* BeAg2SnS4 in No. 121, Bi on the Sn site, 1 out of 4: r²SCAN+D3(BJ)+SOC (remark: doubtful: it includes the strain energy of another functional's geometry) substitution energy 1.59 eV
* Bi3Se4 in No. 166, P on the Se site (6-fold site), 1 out of 16: rVV10 substitution energy 0.52 eV
* In4NP3 in Pmm2, O substituting for N, 1 in 4: HSE06 (remark: doubtful: it includes the strain energy of another functional's geometry) substitution energy -2.30 eV
* Cd3Hg3Zn2Se8 in Cmm2, Sb substituting for Se (next to 2 Cd, 1 Hg and 1 Zn), 1 in 16: MACE-MPA-0 (machine-learned potential) substitution energy 1.52 eV
* MgCd7S4Se4 in P1, Zn substituting for Cd (site 2 of 7), 1 in 14: r²SCAN+D4 substitution energy -0.15 eV
* B-type yttrium oxide, Ba on the Y site (site 2 of 3), 1 out of 12: HSE06 substitution energy 5.74 eV
* Ti5Sn3 in No. 193, As on the Sn site, 1 out of 12: HSE06 (remark: doubtful: it includes the strain energy of another functional's geometry) substitution energy -1.39 eV
* BaPdCl4 in Pbcn, Ga substituting for Pd, 1 in 4: r²SCAN substitution energy -0.51 eV
* Ge2N2O in No. 8, Na on the Ge site, 1 out of 12: PBEsol (remark: doubtful: it relaxed to a cell whose proportions differ from the given one's by over 8%) substitution energy 6.46 eV
* CaYSc2Se4 in No. 10, Pb on the Ca site, 1 out of 4: r²SCAN substitution energy 4.02 eV
* ScCoGa3 in No. 221, Li on the Ga site (14-fold site), 1 out of 18: rVV10 substitution energy -0.35 eV
* Ga2Al2N3P in No. 160, Ge on the Al site (3-fold site), 1 out of 8: HSE06 substitution energy 3.89 eV
* β-diniobium carbide in No. 162, Ti on the Nb site, 1 out of 18: LDA (remark: doubtful: it includes the strain energy of another functional's geometry) substitution energy -0.06 eV
* purple plague (AuAl2), Re on the Au site, 1 out of 16: LDA (remark: doubtful: it includes the strain energy of another functional's geometry) substitution energy 2.38 eV
* anti-bixbyite zinc nitride, Li on the Zn site, 1 out of 24: PBEsol substitution energy -0.52 eV
* Y4Ru3In in No. 123, Ga on the In site, 1 out of 4: SevenNet-0 (machine-learned potential) substitution energy -0.49 eV